Sc2C in P-3m1
functional: r²SCAN
net magnetic moment μ: 0.00 μB per atom